Simulation summary

According to PBEsol, CdCN2 (No. 166) (uniaxial ε_[1-100] = +1.5%, ε_⊥ = 0) has a total energy per atom referenced to zero strain of 0.931 meV atom⁻¹ and a uniaxial stress (tension positive) of 1.723 GPa. At the r2SCAN+rVV10 level, r-BN (R3m) (+3% uniaxial strain along [11-20]) shows a total energy per atom referenced to zero strain of 20.51 meV atom⁻¹ and a uniaxial stress (tension positive) of 24.83 GPa. According to MEAM (force field), TiNi5 (Cmmm) (-3% uniaxial strain along [001]) has a total energy per atom referenced to zero strain of 6.528 meV atom⁻¹ and a uniaxial stress (tension positive) of -5.946 GPa. According to SevenNet-l3i5 (machine-learned potential), Cr2Ta2C3 (No. 12) (+3% equibiaxial strain in (010)) has a total energy per atom referenced to zero strain of 22.83 meV atom⁻¹ and an avg. in-plane stress (+ = tension) of 10.94 GPa. According to Stillinger-Weber (force field), Zn6SeSTe4 (No. 23) (-1.6% equibiaxial strain in (010)) (remark: doubtful: it relaxed to a cell whose proportions differ from the given one's by over 8%) has a total energy per atom referenced to zero strain of 3.844 meV atom⁻¹ and an avg. in-plane stress (+ = tension) of -1.636 GPa. According to r2SCAN+rVV10, Ba2Cu2Cd2S5 (No. 12) (uniaxial ε_[001] = +2%, ε_⊥ = 0) has a total energy per atom referenced to zero strain of 2.157 meV atom⁻¹ and a uniaxial stress (tension positive) of 1.456 GPa. At the rev-vdW-DF2 level, 2H-SnS2 (No. 164) (applied [1-100]–[0001] shear of +0.75%) shows a total energy per atom referenced to zero strain of 0.039 meV atom⁻¹ and a shear stress σ_s of 0.080 GPa. At the BEEF-vdW level, Na3AuO (Pm-3m) (+2% biaxial strain in the (001) plane) shows a total energy per atom referenced to zero strain of 2.843 meV atom⁻¹ and an avg. in-plane stress (+ = tension) of 1.221 GPa. According to PBEsol, Ac4Se3STe2 (No. 8) (uniaxial ε_[010] = +1%, ε_⊥ = 0) has a total energy per atom referenced to zero strain of 0.804 meV atom⁻¹ and a uniaxial stress (tension positive) of 0.756 GPa. At the r2SCAN level, Rb2Li2TeSe (No. 74) (+2% [001] uniaxial strain) shows a total energy per atom referenced to zero strain of 0.844 meV atom⁻¹ and a uniaxial stress (tension positive) of 0.443 GPa. According to PET-OMat-S (machine-learned potential), CoPdNi2 (No. 160) (+1.2% equibiaxial strain in (0001)) has a total energy per atom referenced to zero strain of 3.939 meV atom⁻¹ and an avg. in-plane stress (+ = tension) of 4.249 GPa. At the EAM (force field) level, Ti2CuAg3 (No. 187) (+0.75% equibiaxial strain in (11-20)) shows a total energy per atom referenced to zero strain of 0.991 meV atom⁻¹ and an avg. in-plane stress (+ = tension) of 1.213 GPa.